{"formula": "F-modified Si(100) (10.2 F atoms/nm² added to the clean p(2×2) buckled-dimer surface)", "case": "recoil ejection of SiF2 from the surface, T = 0 K, supercell area 1.18 nm², one trajectory following a 5.413 eV outward normal recoil of the whole SiF₂ species, with its Si atom 1.49 Å deeper than the topmost atom and 2 Si–Si bonds to the surface", "xc": "r2SCAN molecular dynamics", "maximum restoring force on SiF₂ [eV/Å]": 3.34, "vertical displacement of SiF₂ at maximum force [Å]": 0.95, "polar ejection angle θ of SiF₂ at the moment of escape [°]": 14, "in-plane translational energy of SiF₂ on leaving the surface [eV]": 0.03, "kinetic part of the SiF₂ rovibrational energy at escape [eV]": 0.09, "total kinetic energy of the slab atoms at the moment the SiF₂ comes clear [eV]": 1.07}